Q: What does GGA-PBEsol give for the band of the antisymmetric C-H stretch of CH3 bonded to N (the higher in wavenumber of 2 such; 3 modes per cell) at the reacting site after the step Si-H* + HfCp(NMe2)3 → Si-Hf(C5H5)(NMe2)2* + HNMe2 on Si(100)-(2×1)-H phase with all dimers doubly occupied as H–Si–Si–H (1.2 nm² cell) (remark: not checked against measurements; the product may have lower forms; rough, from few k-points)?
A: The per-cell infrared absorption intensity summed over x and y in the surface plane is 60 km/mol.

Q: What does r2SCAN+rVV10 give for the band of the Si-O stretch of O bonded to Si and two Zn (one mode per cell) at the reacting site after the step O-H* + SiMe3(NMe2) → O-SiMe3* + HNMe2 on hydroxylated w-ZnO(0001) with a bridging OH density of 5.6 nm⁻² (1.1 nm² cell) (remark: not checked against measurements; the slab has an unscreened polarization field; the product may have lower forms)?
A: The infrared intensity I⊥ (per cell, field perpendicular to the surface plane) is 160 km/mol.

Q: What does GGA-PBEsol give for the band of the free N-H stretch of hydrogen-bonded NH2 bonded to Hf and Si (one mode per cell) at the reacting site after the step N-H* + Hf(OMe)4 → N-Hf(OMe)3* + MeOH on β-Si3N4(0001) with 6.0 NH2 and 6.0 NH per nm² (1.5 nm² cell) (remark: not checked against measurements; the product may have lower forms; rough, from few k-points)?
A: The per-cell infrared absorption intensity summed over x and y in the surface plane is 29 km/mol.

Q: What does GGA-PBEsol give for the band of the Hf-O stretch of O bonded to C and Hf (2 modes per cell) at the reacting site after the step O-H* + Hf(OMe)4 → O-Hf(OMe)3* + MeOH on SiO2(101) (α-cristobalite, 4.9 single silanols/nm²) (1.6 nm² cell) (remark: not checked against measurements; the product may have lower forms; less sure, as it couples to atoms that were held)?
A: The infrared intensity I⊥ (per cell, field perpendicular to the surface plane) is 29 km/mol.

Task: estimate the r2SCAN+rVV10 result for the band of the antisymmetric deformation of SiH3 bonded to O (2 modes per cell) at the reacting site after the step O-H* + SiH3(NSi2H6) → O-SiH3* + disilazane on hydroxylated α-Al2O3(0001) surface with 15.3 bridging OH groups per nm² (1.4 nm² cell) (remark: not checked against measurements; the product may have lower forms).
Answer: infrared intensity I⊥ (per cell, field perpendicular to the surface plane) 41 km/mol

Q: What does r2SCAN+rVV10 give for the band of the Ge-O stretch of OH bonded to Ge (one mode per cell) at the reacting site after the step O-H* + Hf(NMe2)4 → O-Hf(NMe2)3* + HNMe2 on Ge(100)-(2×1) surface made up of H–Ge–Ge–OH dimers with all OH groups on one side of the row (1.3 nm² cell) (remark: not checked against measurements; this method's intensities are noisy on Si and Ge, and weak ones by twofold or more; the product may have lower forms)?
A: The infrared intensity I⊥ (per cell, field perpendicular to the surface plane) is 13 km/mol.

Task: estimate the r2SCAN+rVV10 result for the band of the antisymmetric N-H stretch of NH2 bonded to Al and Hf (one mode per cell) at the reacting site after the step N-H* + HfCl4 → N-HfCl3* + HCl on (10-10) surface of AlN with one NH2 group bonded to each outermost aluminum and one hydrogen atom to each outermost nitrogen (0.9 nm² cell) (remark: not checked against measurements; noisy force constants; the product may have lower forms).
Answer: infrared intensity I⊥ (per cell, field perpendicular to the surface plane) 0.0 km/mol

Q: What does GGA-PBEsol give for the band of the O-H stretch of hydrogen-bonded OH bonded to two Hf (3 modes per cell) on hydroxylated (-111)-oriented monoclinic HfO2 surface with 2.3 × 10¹⁴ terminal and 2.3 × 10¹⁴ bridging OH per cm² (1.3 nm² cell) (remark: not checked against measurements; rough, from few k-points)?
A: The per-cell infrared absorption intensity summed over x and y in the surface plane is 7500 km/mol.